HfTiN2 [P4/mmm], at 2 GPa by DFT (PBE) -> N(E) within ~0.2 eV of E$_F$ 0.412 states/eV per atom, ⟨v$_F$⟩ 7.333 10⁵ m/s
CoNbSe$_4$, 2D sheet by DFT (PBEsol) -> N(E) within ~0.2 eV of E$_F$ 0.555 states/eV per atom, spin polarization near E$_F$ 14.58 %, largest atomic spin magnetic moment 0.323 μB
Mn$_2$FeNi$_3$ [#47], [010]–[100] shear strain: +2.25% by RPBE -> N(E) within ~0.2 eV of E$_F$ 0.764 states/eV per atom, spin polarization near E$_F$ -38.21 %, largest atomic spin magnetic moment 3.301 μB
TaNb$_3$Si$_3$Ge [#6], +2.4% uniaxial strain parallel to [001] by DFT (PBEsol) -> N(E) within ~0.2 eV of E$_F$ 0.501 states/eV per atom, elastic strain energy 3.404 meV per atom, σ$_{uniaxial}$ (tensile > 0) 1.366 GPa